{"formula": "cubic Sc2NS", "sg": "Fd-3m", "xc": "r2SCAN meta-GGA", "mean atomic volume [A^3/atom]": 14.3}
{"formula": "orthorhombic GaSbTe", "sg": "Pnma", "case": "temperature: 600, bands: hse06, carriers: electrons, doping: 19", "xc": "AMSET without the carriers' screening of phonons (r2SCAN's bands fitted to HSE06's, with spin-orbit coupling)", "AMSET thermopower at n = 10¹⁹ cm⁻³ and T = 600 K [μV K⁻¹]": -331, "AMSET-calculated power factor (PF) at 600 K, maximised over electron concentration [μW/(cm K²)]": 30.0, "maximum n-type power factor along the best axis at 600 K (AMSET) [μW/(cm K²)]": 67.6, "AMSET peak σS² along the most favourable axis divided by σS² along the least favourable axis at equal n-type doping and 600 K": 8.8, "maximum n-type thermoelectric figure of merit at 600 K for an assumed κ_L": 1.02}
{"formula": "ThOsSb3", "sg": "Pbcm", "case": "(211) surface", "xc": "r2SCAN meta-GGA", "surface formation energy [J m⁻²]": 0.98}
{"formula": "4H-BaRuO3(10-10) surface", "xc": "r2SCAN meta-GGA", "surface formation energy [J m⁻²]": 0.97}
{"formula": "cubic GdW2O6N", "sg": "Pa-3", "xc": "HSE06, on the structure from r2SCAN", "electronic contribution to the dielectric constant": 2.86}
{"formula": "orthorhombic Sr3AgHBrF3", "sg": "Imm2", "xc": "r2SCAN, without spin-orbit coupling, averaged at 300 K, over all directions", "average effective mass of holes [m_e]": 0.91}
{"formula": "orthorhombic RaSiO3", "sg": "P212121", "case": "temperature: 300", "xc": "Boltzmann equation in r2SCAN", "mean phonon Γ/ω at 300 K (r2SCAN BTE) [%]": 21.86}
{"formula": "triclinic Bi8Fe5Cr3O24", "sg": "P1", "xc": "r2SCAN+U, at 0 K, by one route", "P_s [μC/cm2]": 61.8}